crystal; space group; method; result; measured
lead(II) oxide; Cmce, #64; r2SCAN+rVV10 shifted to the HSE06 gap; "static refractive index n(0) 2.56; high-frequency dielectric constant 6.55; optical constant n at 589 nm 2.77; long-wavelength birefringence 0.154; birefringence value (Δn) at λ = 589 nm 0.242; direct absorption edge (α = 1 μm⁻¹) 2.80 eV"; "PbO (litharge, P4/nmm): refractive index 2.61 (average index); PbO (phase not stated): size of the birefringence 0.13"
C7H5BF2O3; P21/c; r2SCAN+rVV10; "electron effective mass along [100] 3.3 m_0; effective mass of electrons along the crystallographic b axis 5.0 m_0"; -
HfV2H4; I4_1/a, #88; r²SCAN; interband ε_2 averaged over 800–2500 nm 40; -
YAgS2; R-3m, #166; r2SCAN+rVV10; "⟨V_Bader⟩(Ag) 30.5 Å^3; ⟨V_Bader⟩(Y) 14.4 Å^3; ⟨V_Bader⟩(S) 30.5 Å^3"; -
BaTi8O16; P-1, #2; r2SCAN+U; "C44 21.3 GPa; C55 76.1 GPa; C66 75.2 GPa; C14 -14.4 GPa; C15 -2.0 GPa; C16 5.7 GPa"; -
RbNaNpBr6; P-31c, #163; r2SCAN+rVV10; magnetisation μ_0M 0.10 T; -
La2ScRh4Ga3; P-4m2, #115; r²SCAN; "absolute value of the nuclear quadrupole coupling constant of scandium 12.3 MHz; highest Sc NQR frequency 2.64 MHz"; -
La2Ir3CuSb4; P-4m2, #115; r²SCAN; "interband part of Im ε(ω) at a photon energy of 0.5 eV 46; interband part of Im ε(ω) at a photon energy of 0.75 eV 33; interband part of Im ε(ω) at a photon energy of 1 eV 24; interband part of Im ε(ω) at a photon energy of 1.25 eV 19; interband part of Im ε(ω) at a photon energy of 1.5 eV 13; interband part of Im ε(ω) at a photon energy of 2 eV 11"; -
Y3Rh4Ge4; Immm, #71; r²SCAN; volume per atom 17.9 Å^3/atom; -
NiPdAs; P4/nmm; r²SCAN; "As 4p PDOS per atom integrated over occupied states 3.6; occupied As 4p band center relative to the Fermi level -5.28 eV"; -
Ca2IrZn; R3m; r2SCAN+rVV10; (ρλ)_max (worst transport axis) 18.1 ×10⁻¹⁶ Ω m²; -
Ba2In2Ge; C2/m, #12; r²SCAN; "C44 25.6 GPa; C55 20.6 GPa; C66 21.6 GPa; C15 -1.3 GPa; C25 1.5 GPa; C35 -12.7 GPa"; -
RhZn2; Fddd, #70; r²SCAN; interband ε_2 averaged over 800–2500 nm 23; -
Ta4ZnGe; P4/mcc; r²SCAN; total DOS at the Fermi energy calculated with SOC 0.58 per eV per atom; -
Ba2Nd2Cu2Ti2O11; P4/mmm, #123; r2SCAN+U; maximum atomic-sphere spin moment excluding 4f moments 0.59 Bohr magnetons; -
Ca3Ga3Si2; Cmcm, #63; r²SCAN; interband ε_2 averaged over 800–2500 nm 19; -
CsHgAuSe2; Cmme, #67; r2SCAN+rVV10; formation energy -0.64 eV atom⁻¹; -
Mn3CoP4; Pm, #6; r²SCAN; bulk modulus B_0 124 GPa; -
C7H8BBrO3; P-1, #2; r2SCAN+rVV10; formation energy -0.46 eV atom⁻¹; -
Ta5W4Mn; P4/mmm, #123; r²SCAN; "reflectance at 450 nm 50 %; reflectance at 550 nm 51 %; reflectance at 633 nm 53 %; reflectance at 650 nm 54 %"; -
Y2Fe2RhIr2B4; Fmmm, #69; r²SCAN; "V_zz at the Y nucleus 7.68 ×10²¹ V/m²; η of the EFG at Y 0.89; V_zz at the Fe nucleus -7.89 ×10²¹ V/m²; η of the EFG at Fe 0.37; V_zz at the Rh nucleus 6.18 ×10²¹ V/m²; η of the EFG at Rh 0.54"; -
Sr2AuN; Cmcm, #63; r²SCAN; "⟨V_Bader⟩(Sr) 19.4 Å^3; ⟨V_Bader⟩(Au) 34.1 Å^3; ⟨V_Bader⟩(N) 21.1 Å^3"; -
Zr3Ni8Au; P3m1; r²SCAN; "C11 314 GPa; C12 135 GPa; C13 121 GPa; C33 305 GPa; C44 60.9 GPa; C14 -6.3 GPa"; -
Cs2Mo3O10; C2/c, #15; r²SCAN; "∂E_g/∂p -17.0 meV/GPa; computed V(dE_g/dV) 0.35 eV; computed slope of the minimum direct gap vs. ln(V/V_0) 0.30 eV; K 20.6 GPa"; -
AgNiF3; Cmcm, #63; r2SCAN+U; "shear modulus μ 24.4 GPa; Young's modulus E 67.1 GPa; Poisson's ratio 0.38; calculated density 6.15 g/cm^3; K 87.9 GPa; Ranganathan–Ostoja-Starzewski anisotropy index 0.94"; -
FeCuZn3; P2_1/m, #11; r²SCAN; "mean atoms-in-molecules (AIM) charge on Fe 0.12 e; mean atoms-in-molecules (AIM) charge on Cu -0.23 e; mean atoms-in-molecules (AIM) charge on Zn 0.04 e"; -
Zr3IBr7; P3m1, #156; r2SCAN+rVV10; average electron effective mass 2.50 m_0; -
NiPdPt; Cmcm, #63; r²SCAN; total DOS at the Fermi energy calculated with SOC 0.85 per eV per atom; -
Ti3VC2As2; P3m1, #156; r²SCAN; "volume-normalised absorption cross-section of a small spherical particle in water over 400–700 nm 14 μm²/μm³; volume-normalised absorption cross-section of a small spherical particle in water over 700–1350 nm 5.2 μm²/μm³"; -
Tl3Mn2PaTe6; C2/m; r2SCAN+rVV10; energy offset ΔE to the next same-spin valence band 0.19 eV; -
V2NiGa; Immm, #71; r²SCAN; "minimum nickel–gallium bond distance d_min 2.51 Å; NN V–V separation 2.51 Å"; -
Ba2RhZnN; P21/m; r2SCAN+rVV10; (ρλ)_max (worst transport axis) 355 ×10⁻¹⁶ Ω m²; -